Calculated properties

NH₂/NH-terminated β-Si₃N₄(0001) (6.0 and 6.0 nm⁻², respectively), reaction N-H* + Ge(OEt)4 → N-Ge(OEt)3* + EtOH (first ligand exchange), simulation box cross-sectional area: 1.50 nm2
functional: transition-state theory on HSE06-D3(BJ)//r²SCAN+rVV10
remark: r2SCAN+rVV10 missed its lab check on barriers
log10 k for the surface reaction of the adsorbed reactant (k in s⁻¹, 100 °C): 6.7
log10 k for the surface reaction of the adsorbed reactant (k in s⁻¹, 200 °C): 8.0
log10 k for the surface reaction of the adsorbed reactant (k in s⁻¹, 300 °C): 8.9
log10 k for the surface reaction of the adsorbed reactant (k in s⁻¹, 400 °C): 9.5

hydroxylated bixbyite In₂O₃(111) with 3.4 bridging OH/nm², reaction O-H* + SnI4 → O-SnI3* + HI (first ligand exchange), slab model with a 1.78 nm² lateral cell
functional: transition-state theory on HSE06-D3(BJ)//r²SCAN+rVV10
remark: r2SCAN+rVV10 missed its lab check on barriers; a lower path may exist; the products lie above the transition state; the saddle may be that of another motion
log10 k (s⁻¹) for barrier crossing from the adsorbed state, 100 °C: -7.0
log10 k (s⁻¹) for barrier crossing from the adsorbed state, 200 °C: -2.5
log10 k (s⁻¹) for barrier crossing from the adsorbed state, 300 °C: 0.3
log10 k (s⁻¹) for barrier crossing from the adsorbed state, 400 °C: 2.4

monoclinic HfO₂(-111) bearing 2.3 terminal OH and 2.3 bridging OH per nm² (hydroxylated), reaction O-H* + O-InMe2* → (O)2InMe* + CH4 (later ligand exchange; following O-H* + InMe3 → O-InMe2* + CH4; the grafted In is bonded to one O and one OH of the surface), simulation box cross-sectional area: 1.31 nm2
functional: transition-state theory on HSE06-D3(BJ)//r²SCAN+rVV10
remark: r2SCAN+rVV10 missed its lab check on barriers
log₁₀ k at 100 °C (barrier crossing, k in s⁻¹): -8.0
log₁₀ k at 200 °C (barrier crossing, k in s⁻¹): -3.5
log₁₀ k at 300 °C (barrier crossing, k in s⁻¹): -0.6
log₁₀ k at 400 °C (barrier crossing, k in s⁻¹): 1.4

bare bixbyite Y2O3(111), etch step *OH + *OH → *O + H2O(g) (H2O forming from OH and a neighbouring OH; once the site has reacted with 2 HCl), 1.94 nm² cell
functional: transition-state theory on r²SCAN+rVV10
remark: not checked against measurements; the initial surface may have a lower form; the products lie above the transition state; the saddle may be that of another motion
log₁₀ k at 25 °C (barrier crossing, k in s⁻¹): -24.3
log₁₀ k at 250 °C (barrier crossing, k in s⁻¹): -8.1
log₁₀ k at 600 °C (barrier crossing, k in s⁻¹): 0.5

α-cristobalite SiO2(101) with 4.9 single silanols per nm², reaction O-SiHCl2* + OH → O-SiCl2* + H2O (hydrogen abstraction by a radical; following O-H* + SiHCl3 → O-SiHCl2* + HCl; the grafted Si is bonded to one O of the surface), 1.63 nm² cell
functional: transition-state theory on rev-vdW-DF2//r²SCAN+rVV10
remark: not checked against measurements; a higher saddle may lie on the way; depends by tenths of an eV on whether the radical is hydrogen-bonded; depends on whether the radical takes a hydrogen bond; the saddle covers only a later part of the step
log10 of the rate constant of crossing the barrier in s⁻¹ from the start of the path at 100 °C: -1.4
log10 of the rate constant of crossing the barrier in s⁻¹ from the start of the path at 200 °C: 1.4
log10 of the rate constant of crossing the barrier in s⁻¹ from the start of the path at 300 °C: 3.2
log10 of the rate constant of crossing the barrier in s⁻¹ from the start of the path at 400 °C: 4.4

TiN(111) with a complete O monolayer in place of the next N and H on 33% of the O sites, reaction O-H* + InMe3 → O-InMe2* + CH4 (first ligand exchange), slab model with a 0.93 nm² lateral cell
functional: transition-state theory on r²SCAN+rVV10
remark: this method missed its lab check on barriers
log10 k (s⁻¹) for barrier crossing from the adsorbed state, 100 °C: 10.6
log10 k (s⁻¹) for barrier crossing from the adsorbed state, 200 °C: 11.2
log10 k (s⁻¹) for barrier crossing from the adsorbed state, 300 °C: 11.5
log10 k (s⁻¹) for barrier crossing from the adsorbed state, 400 °C: 11.8

Ge(100)-(2×1), with one H on each dimer atom, etch step (*Ge)2(*GeH)Ge(OH) + H2O(g) + H2O(g) → (*Ge)2Ge(OH)2 + *GeH2 + H2O(g) (H2O breaking the Ge-Ge dimer bond, with a second H2O as the proton's relay), 1.28 nm² cell
functional: transition-state theory on HSE06-D3(BJ)//r²SCAN+rVV10
remark: r2SCAN+rVV10 missed its lab check on barriers
log₁₀ of the surface reaction rate constant k (s⁻¹) from the adsorbed state at 25 °C: -6.8
log₁₀ of the surface reaction rate constant k (s⁻¹) from the adsorbed state at 250 °C: 1.0
log₁₀ of the surface reaction rate constant k (s⁻¹) from the adsorbed state at 600 °C: 5.2

hydroxylated ZrO₂(-111) of the monoclinic phase, with 4.5 bridging OH groups per nm², reaction O-H* + Zr(MeCp)2Me(OMe) → O-Zr(MeCp)2Me* + MeOH (first ligand exchange), simulation box cross-sectional area: 1.33 nm2
functional: transition-state theory on r²SCAN+rVV10
remark: this method missed its lab check on barriers; a higher saddle may lie on the way; the products lie above the transition state
log10 k for the surface reaction of the adsorbed reactant (k in s⁻¹, 100 °C): 5.4
log10 k for the surface reaction of the adsorbed reactant (k in s⁻¹, 200 °C): 7.1
log10 k for the surface reaction of the adsorbed reactant (k in s⁻¹, 300 °C): 8.2
log10 k for the surface reaction of the adsorbed reactant (k in s⁻¹, 400 °C): 9.0

LaF₃ surface with (0001) orientation, ligand transfer F* + SiCl3(CH3) → Cl* + SiFCl2(CH3), which hands Cl to a top La atom (originally bonded to 9 F), periodic surface cell, 1.33 nm² in area
functional: transition-state theory on HSE06-D3(BJ)//r²SCAN+rVV10
remark: r2SCAN+rVV10 missed its lab check on barriers; other bonds change too
log10 k (k in s⁻¹) at 150 °C, starting from the adsorbed state: 10.5
log10 k (k in s⁻¹) at 250 °C, starting from the adsorbed state: 11.0
log10 k (k in s⁻¹) at 350 °C, starting from the adsorbed state: 11.3

bare α-Al2O3(0001), reaction SiH2Cl2 → SiH2Cl* + Cl* (dissociative adsorption), simulation box cross-sectional area: 1.37 nm2
functional: transition-state theory on HSE06-D3(BJ)//r²SCAN+rVV10
remark: r2SCAN+rVV10 missed its lab check on barriers
log10 k for the surface reaction of the adsorbed reactant (k in s⁻¹, 100 °C): 9.3
log10 k for the surface reaction of the adsorbed reactant (k in s⁻¹, 200 °C): 9.9
log10 k for the surface reaction of the adsorbed reactant (k in s⁻¹, 300 °C): 10.3
log10 k for the surface reaction of the adsorbed reactant (k in s⁻¹, 400 °C): 10.6

(2×1) Si(100) with one hydrogen atom chemisorbed on each atom of the surface dimers, etch step (*Si)2(*SiH)SiF + HF(g) + H2O(g) → (*Si)(*SiH)SiF2 + *SiH + H2O(g) (HF breaking the Si-Si back bond, with H2O as the proton's relay; doped with P; P in place of a subsurface Si, two bonds from the site), simulation box with 1.18 nm² in-plane area
functional: transition-state theory on r²SCAN+rVV10
remark: this method missed its lab check on barriers; a state is metallic, and so sensitive to the k-mesh; for very heavy doping, and the dopant's effect is uncertain by about 0.1 eV
log₁₀ of the surface reaction rate constant k (s⁻¹) from the adsorbed state at 25 °C: -5.6
log₁₀ of the surface reaction rate constant k (s⁻¹) from the adsorbed state at 250 °C: 1.9
log₁₀ of the surface reaction rate constant k (s⁻¹) from the adsorbed state at 600 °C: 6.0

Si0.5Ge0.5(100)-(2×1), with one H on each dimer atom, etch step (*Ge)GeH3 + *Ge-H → *Ge + *Ge + GeH4(g) (GeH4 leaving, with a neighbour's H; once the site has reacted with 2 H2), 1.22 nm² cell
functional: transition-state theory on RPBE//r²SCAN+rVV10
remark: r2SCAN+rVV10 missed its lab check on barriers; one random arrangement of the alloy
log₁₀ k at 25 °C (barrier crossing, k in s⁻¹): -8.6
log₁₀ k at 250 °C (barrier crossing, k in s⁻¹): 1.0
log₁₀ k at 600 °C (barrier crossing, k in s⁻¹): 6.1

otherwise bare InP(110), reaction C2H5* + H* → C2H6(g) (recombinative desorption) at two top atoms that face each other across a trough (In-C2H5 and P-H), slab model with a 1.47 nm² lateral cell
functional: transition-state theory on RPBE//r²SCAN+rVV10
remark: r2SCAN+rVV10 missed its lab check on barriers
log10 k (k in s⁻¹) at 400 °C: 4.8
log10 k (k in s⁻¹) at 550 °C: 6.3
log10 k (k in s⁻¹) at 700 °C: 7.3

fluorinated wurtzite ZnO (10-10) surface with an F coverage of 11.9 nm⁻², ligand transfer F* + ZrCl4 → Cl* + ZrFCl3, which hands Cl to a top Zn atom (originally bonded to 4 F and 1 O), periodic surface cell, 1.34 nm² in area
functional: transition-state theory on HSE06-D3(BJ)//r²SCAN+rVV10
remark: r2SCAN+rVV10 missed its lab check on barriers; a higher saddle may lie on the way; other bonds change too; the products lie above the transition state; the surface is metastable, as it has a lower form
log10 k (k in s⁻¹) at 150 °C, starting from the adsorbed state: 9.3
log10 k (k in s⁻¹) at 250 °C, starting from the adsorbed state: 10.1
log10 k (k in s⁻¹) at 350 °C, starting from the adsorbed state: 10.6

4H-SiC(0001), with one H on each top Si atom, reaction Si-H* + SiH3(NiPr2) → Si-SiH3* + HNiPr2 (ligand exchange on a hydrogen-ended surface), 0.98 nm² cell
functional: transition-state theory on r²SCAN+rVV10
remark: not checked against measurements; a lower path may exist; on the hexagonally stacked one of this polytype's two terraces
log10 k for the surface reaction of the adsorbed reactant (k in s⁻¹, 100 °C): -16.0
log10 k for the surface reaction of the adsorbed reactant (k in s⁻¹, 200 °C): -10.1
log10 k for the surface reaction of the adsorbed reactant (k in s⁻¹, 300 °C): -6.2
log10 k for the surface reaction of the adsorbed reactant (k in s⁻¹, 400 °C): -3.5

otherwise clean GaSb(110), reaction C2H5* + H* → C2H6(g) (recombinative desorption) at two bonded surface atoms (Ga-C2H5 and Sb-H), 1.58 nm² cell
functional: transition-state theory on HSE06-D3(BJ)//r²SCAN+rVV10
remark: r2SCAN+rVV10 missed its lab check on barriers
log10 k (k in s⁻¹) at 400 °C: 2.8
log10 k (k in s⁻¹) at 550 °C: 4.7
log10 k (k in s⁻¹) at 700 °C: 5.9